DFT results

formula & system & method & remark & result \\
\hline
bare hexagonal La$_2$O$_3$(0001) & ordered monolayer of the phosphonic acid C12H27O3P (R-PO(OH)2 → RPO3H* + H*, R = dodecyl, H* on a surface anion), packing density 2.99 molecules/nm², 2 per supercell & rev-vdW-DF2 & this kind of calculation missed its lab check; such changes were mostly too negative; protons moved, so the layer isn't quite the equation's product; includes a rearrangement of the surface & coating-induced vacuum level shift without band bending -0.60 eV \\
hydroxylated rutile SnO2(110), with 4.7 terminal OH and 4.7 bridging OH per nm² & ordered monolayer of the silanetriol C6H8O3Si (O-H* + R-Si(OH)3 → O-Si(OH)2R* + H2O, R = phenyl), packing density 3.11 molecules/nm², 2 per supercell & rev-vdW-DF2 & this kind of calculation missed its lab check; sensitive to the slab's thickness; such changes were mostly too negative; the silanes aren't cross-linked; includes a rearrangement of the surface & coating-induced vacuum level shift without band bending 0.32 eV \\
clean rutile GeO$_2$ (110) surface & ordered monolayer of the carboxylic acid C11H5F17O2 (R-COOH → RCOO* + H*, R = 1H,1H,2H,2H-perfluorodecyl, H* on a surface anion), packing density 2.8 molecules/nm², 1 per supercell & r2SCAN+rVV10 on rev-vdW-DF2 geometries & this kind of calculation missed its lab check; sensitive to the slab's thickness; such changes were mostly too negative & coating-induced vacuum level shift without band bending -1.25 eV \\
bare (1-102)-oriented α-Al$_2$O$_3$ substrate & ordered monolayer of the phosphonic acid C4H11O3P (R-PO(OH)2 → RPO3H* + H*, R = butyl, H* on a surface anion), packing density 2.74 molecules/nm², 2 per supercell & rev-vdW-DF2 & this kind of calculation missed its lab check; such changes were mostly too negative; protons moved, so the layer isn't quite the equation's product & coating-induced vacuum level shift without band bending -0.51 eV \\
clean Rh(111) & ordered monolayer of the phosphonic acid C8H19O3P (R-PO(OH)2 → RPO3* + H2, R = octyl), packing density 4.6 molecules/nm², 2 per supercell & optB88-vdW on rev-vdW-DF2 geometries & this kind of calculation missed its lab check; such changes were mostly too negative; noisy by about 0.05 eV & work function shift relative to the uncoated surface -1.10 eV \\
bare (001) surface of the monoclinic polymorph of HfO$_2$ & ordered monolayer of the phosphonic acid C11H23O3P (R-PO(OH)2 → RPO3H* + H*, R = undec-10-enyl, H* on a surface anion), packing density 2.53 molecules/nm², 2 per supercell & BEEF-vdW on rev-vdW-DF2 geometries & this kind of calculation missed its lab check; such changes were mostly too negative; the surface may rebuild to a lower form; protons moved, so the layer isn't quite the equation's product; includes a rearrangement of the surface & coating-induced vacuum level shift without band bending -1.80 eV \\
clean Ni(111) & ordered monolayer of the carboxylic acid C13H23F3O2 (R-COOH → RCOO* + ½ H2, R = 12,12,12-trifluorododecyl), packing density 4.81 molecules/nm², 1 per supercell & r2SCAN+rVV10 on rev-vdW-DF2 geometries & this kind of calculation missed its lab check; such changes were mostly too negative & work function shift relative to the uncoated surface 0.18 eV \\
clean NiAl(110) & ordered monolayer of the sulfonic acid C18H38O3S (R-SO3H → RSO3* + ½ H2, R = octadecyl), packing density 3.46 molecules/nm², 2 per supercell & rev-vdW-DF2 & this kind of calculation missed its lab check; such changes were mostly too negative & work function shift relative to the uncoated surface -0.66 eV \\
clean Al(111) & ordered monolayer of the carboxylic acid C13H26O2 (R-COOH → RCOO* + ½ H2, R = dodecyl), packing density 3.63 molecules/nm², 1 per supercell & BEEF-vdW on rev-vdW-DF2 geometries & this kind of calculation missed its lab check; such changes were mostly too negative; a thicker slab binds a little more weakly & work function shift relative to the uncoated surface -1.42 eV \\
clean Pt(111) & ordered monolayer of the carboxylic acid C8H8O2 (R-COOH → RCOO* + ½ H2, R = benzyl), packing density 3.75 molecules/nm², 1 per supercell & r2SCAN+rVV10 on rev-vdW-DF2 geometries & this kind of calculation missed its lab check; such changes were mostly too negative & work function shift relative to the uncoated surface -1.68 eV \\
clean Au(111) & ordered monolayer of the amine C18H39N (R-NH2 → RNH2*, R = octadecyl), packing density 3.92 molecules/nm², 2 per supercell & r2SCAN+rVV10 on rev-vdW-DF2 geometries & this kind of calculation missed its lab check; such changes were mostly too negative; without the herringbone reconstruction; not every molecule is bonded to the surface & work function shift relative to the uncoated surface -2.06 eV \\
clean Ta(110) & ordered monolayer of the carboxylic acid C5H10O2 (R-COOH → RCOO* + ½ H2, R = butyl), packing density 3.72 molecules/nm², 2 per supercell & rev-vdW-DF2 & this kind of calculation missed its lab check; such changes were mostly too negative; a carboxylate has bent over, and binds through its carbon too & work function shift relative to the uncoated surface -1.35 eV \\
bare WC(0001), ending in W & ordered monolayer of the phosphonic acid C12H27O3P (R-PO(OH)2 → RPO3H* + ½ H2, R = dodecyl), packing density 3.42 molecules/nm², 1 per supercell & optB88-vdW on rev-vdW-DF2 geometries & this kind of calculation missed its lab check; such changes were mostly too negative; noisy by about 0.05 eV & work function shift relative to the uncoated surface -2.49 eV \\
bare Ag(111) & ordered monolayer of the thiol C11H24OS (R-SH → RS* + ½ H2, R = 11-hydroxyundecyl), 5.56 molecules per nm², 2 per cell & r2SCAN+rVV10 on rev-vdW-DF2 geometries & this kind of calculation missed its lab check; without the metal adatoms that real thiolates bind; such changes were mostly too negative & work function shift relative to the uncoated surface 0.48 eV \\
hydroxylated monoclinic ZrO$_2$(-111) with 4.5 bridging OH per nm² & ordered monolayer of the silanetriol C18H40O3Si (O-H* + R-Si(OH)3 → O-Si(OH)2R* + H2O, R = octadecyl), packing density 4.51 molecules/nm², 2 per supercell & BEEF-vdW on rev-vdW-DF2 geometries & this kind of calculation missed its lab check; such changes were mostly too negative; the silanes aren't cross-linked; includes a rearrangement of the surface & coating-induced vacuum level shift without band bending 0.78 eV \\
bare (010) facet of the β polymorph of Ga$_2$O$_3$ & ordered monolayer of C6H6O (R-OH → RO* + H*, R = phenyl, H* on a surface anion), packing density 4.37 molecules/nm², 3 per supercell & optB88-vdW on rev-vdW-DF2 geometries & this kind of calculation missed its lab check; such changes were mostly too negative & coating-induced vacuum level shift without band bending -0.90 eV \\